Computed values

Compound  Symmetry  System  Method  Remark  Result  experiment
PbGeSTe  R3m, rhombohedral  Pb-site Bi, on 1 of 7 sublattice sites  GGA-PBEsol  -  unit cell dimension a 4.155 Å; c-axis lattice parameter 20.77 Å; average distance from the dopant site to its 3 nearest neighbors 2.794 Å; ΔV/V (per-atom volumes) -0.365 %  -
rock-salt NaCl  Fm-3m  (110) surface, 5.9 Å film  r²SCAN+D3(BJ)  -  computed energy gap 4.9 eV  bulk NaCl (Fm-3m): band gap = 8.97 eV
alpha-Ti  P63/mmc  (10-10) surface, 12.7 Å film  GGA-PBE  -  mean nearest-neighbour (NN) spacing 2.848 Å; separation of the film's two opposite outermost atomic planes 10.83 Å; shortest interatomic distance 2.830 Å  -
NiPdSi4  R-3m, rhombohedral  (11-20) face, 5.9 Å thin film  r²SCAN  -  work function 5.1 eV  -
Bi3SrBaSb3  P-4m2, tetragonal  -  MACE-MPA-0 (machine-learned potential)  -  enthalpy of formation -0.4 eV atom⁻¹  -
SnGe5C6  Cm, monoclinic  -  r²SCAN  -  harmonic average of the effective mass of holes over crystal directions 0.353 mₑ  -
Hf3CoPd2Ge3  Amm2  (010) surface, 11.8 Å film  LDA  -  density of states within about 0.2 eV of the Fermi energy 0.517 states/eV per atom  -
VSe  P6_3/mmc, hexagonal  (11-20) face, 5.5 Å thin film  GGA-PBEsol  not the ground state  mean nearest-neighbour (NN) spacing 2.366 Å; separation of the film's two opposite outermost atomic planes 3.773 Å; shortest interatomic distance 2.299 Å  -
Sn3SiGe2N8  Pm, monoclinic  -  MACE-MPA-0+D3(BJ) (machine-learned potential)  -  polycrystalline P-wave velocity 6.288 km/s; transverse wave speed cT in a polycrystalline solid 2.803 km/s; θD from elastic constants 388.7 K  -
Zn4AgNi3  Cmmm, orthorhombic  -  LDA  -  density of states within about 0.2 eV of the Fermi energy 0.386 states/eV per atom  -
InScN2  P4/mmm, tetragonal  -  PET-OMAD-S (machine-learned potential)  -  atomic volume 12 Å3/atom  -
IrSbTe  Pca2_1, orthorhombic  (100) face, 16.0 Å thin film  GGA-PBE  doubtful: it includes the strain energy of another functional's geometry  surface formation energy 1.0 J/m^2  -
CdHgZnS3  P3m1  (11-20) surface, 4.1 Å film  GGA-PBE  -  surface formation energy 0.2 J/m^2  -
W5Ge3  P6_3/mcm, hexagonal  neutral W-on-Ge antisite defect, 32-atom supercell  GGA-PBEsol  -  mean outward NN displacement Δr around the defect -0.013 Å; largest displacement magnitude among host-lattice atoms 0.177 Å  -
Cu2CaSrSb2  P-3m1, trigonal  (11-20) face, 4.5 Å thin film  GGA-PBEsol  doubtful: it includes the strain energy of another functional's geometry  surface formation energy 0.9 J/m^2  -
InCdScO4  R3m, rhombohedral  (11-20) face, 8.5 Å thin film  PBE0  -  computed energy gap 3.9 eV  -
Zn2Cd3MgO6  P3m1, trigonal  -  PBE+D3(BJ)  doubtful: it includes the strain energy of another functional's geometry  enthalpy of formation -1.4 eV atom⁻¹  -
Mn3As2  C2/m  (010) surface, 6.9 Å film  MACE-MPA-0 (machine-learned potential)  -  surface formation energy 1.1 J/m^2  -
Pt2GeSi  -  (100) film, about 8 Å thick ({110} on the underlying tetragonal axes), with Pd for the outermost Ge  GGA-PBE  -  computed energy gap 0.0 eV  -
Sn2Ti2Te3SSe4  -  two-dimensional (2D) nanosheet  GGA-PBE  doubtful: the cells may differ in a second way, such as a distortion that only some of them made, so their differences needn't come from the stated change  density of states within about 0.4 eV of the Fermi energy 0.284 states/eV per atom  -
high-pressure rhombohedral KO3Cl  -  neutral O monovacancy, 45-site supercell, all Δμ = 0 relative to the elemental phases  SevenNet-0+D3(BJ) (machine-learned potential)  -  defect formation energy 0.9 eV  -
Cu6Co6Zr2P7  Pm, monoclinic  -  PET-OMat-S (machine-learned potential)  -  enthalpy of formation -0.5 eV atom⁻¹  -
Ti2Hf2CN3  R-3m, rhombohedral  N-site P (next to 3 Hf and 3 Ti), dopant: P, 16.7%  GGA-PBE  -  density of states within about 0.4 eV of the Fermi energy 0.323 states/eV per atom  -
PtSe2  -  Pt-site Bi in a sheet, dopant: Bi, 25%  LDA  -  work function 5.2 eV  -